Calculated properties

formula & space group & system & functional & result \\
\hline
ScO & P63/m & - & r2SCAN meta-GGA & L* (CIELAB colour) 62; redness (a*) -3; CIELAB yellow-blue coordinate b* 11; CIELAB chroma C* 11 \\
Au3Sn2Ge2 & C2/m & - & r2SCAN meta-GGA & total DOS at the Fermi energy calculated with SOC 0.32 per eV per atom \\
HgNiO2 & R-3m & - & r²SCAN+U & energy above the convex hull 12 meV/atom; density 9.34 g cm⁻³; energy of formation including the spin-orbit interaction -0.857 eV per atom \\
CaLa2YCo & P4/mmm & - & r2SCAN meta-GGA & absorptive part of the interband relative permittivity at 0.5 eV 61; absorptive part of the interband relative permittivity at 0.75 eV 48; absorptive part of the interband relative permittivity at 1 eV 35; absorptive part of the interband relative permittivity at 1.25 eV 27; absorptive part of the interband relative permittivity at 1.5 eV 18; absorptive part of the interband relative permittivity at 2 eV 15 \\
PdNpI6 & C2/m & 237Np Mössbauer spectrum & r²SCAN+rVV10 & Np IS vs. NpAl2 3 mm/s \\
CoNi2Sn4 & R-3m & - & r2SCAN meta-GGA & average partial charge on cobalt by Bader partitioning -0.18 e; average partial charge on nickel by Bader partitioning -0.52 e; average partial charge on tin by Bader partitioning 0.30 e \\
YAgS2 & P2/m & - & r2SCAN meta-GGA & K/G 2.98; compressional wave velocity 4.15 km/s; speed of sound (transverse waves) 2.00 km/s; mean sound velocity vm 2.25 km/s; Debye temperature 234 K; minimum lattice contribution to the thermal conductivity 0.55 W/m·K \\
K4(Se2)(SeH)2 & C2/m & - & r²SCAN+rVV10 & heat of formation -0.90 eV per atom \\
Na2PbUSe4 & P2/m & - & HSE06 hybrid DFT & calculated band gap 1.94 eV \\
Ca3RuN3 & P63/m & - & r2SCAN meta-GGA & D(EF) 0.20 per eV per atom \\
C19H15BINO2 & P-1 & - & r²SCAN+rVV10 & O 2p orbital occupancy per atom 4.9; centroid of the occupied O 2p PDOS (E_VBM = 0) -4.30 eV; N 2p orbital occupancy per atom 3.6; centroid of the occupied N 2p PDOS (E_VBM = 0) -4.02 eV; I 5p orbital occupancy per atom 4.9; centroid of the occupied I 5p PDOS (E_VBM = 0) -1.86 eV \\
Ni3Si2O5(OH)4 & P31m & - & r²SCAN+U+rVV10 & average partial charge on nickel by Bader partitioning 1.37 e; average partial charge on hydrogen by Bader partitioning 0.58 e; average partial charge on silicon by Bader partitioning 3.33 e; average partial charge on oxygen by Bader partitioning -1.46 e \\